DFT results

## rhombohedral ordered Mg0.2Cd0.4Zn0.4Se (#160)
optPBE-vdW results
theoretical lowest direct band-gap energy E_dir: 0.820 eV

## monoclinic ordered ZnSiP0.5As1.5 (#5), Sn-on-Si substitution, 1 of 12 replaced
r2SCAN+D3(BJ)-ATM results
theoretical max. energy gap near E_F: 1.418 eV
theoretical energy of the lowest unoccupied state relative to the highest occupied state: 1.418 eV

## (010)-oriented orthorhombic VRh5 surface (#65), 22.5 Å thick
rev-vdW-DF2 results
work function: 5.08 eV

## monoclinic ordered In1.5Ga0.5NAs (#8), neutral antisite In on the Ga sublattice, 48-atom host supercell
r2SCAN meta-GGA results
maximum host-atom displacement: 0.190 Å

## (11-20)-oriented rhombohedral YCo2Zn surface (#160), 4.0 Å thick
PBEsol+SOC results
work function: 4.27 eV

## Mn3Co2Pt3Ni4 (P4mm), Ag substituting for Ni (next to 4 Mn, 4 Ni and 4 Pt), 12.5% Ag
r2SCAN meta-GGA results
a: 3.786 Å
length of lattice vector c: 10.89 Å
avg. dopant–NN distance (12 neighbors): 2.683 Å
lattice volume change on a per-atom basis: 2.033 %

## orthorhombic MoAg3S4 (#42)
DFT (PBEsol) results
atomic volume: 21.8 A^3/atom

## monoclinic Hf3VCo4Si4 (#6)
r2SCAN meta-GGA results
calculated density: 9.522 g/cm3
⟨d_NN⟩: 2.398 Å
a: 6.237 Å
unit-cell parameter b: 3.740 Å
length of lattice vector c: 6.986 Å
lattice angle β of the conventional cell: 90.54 °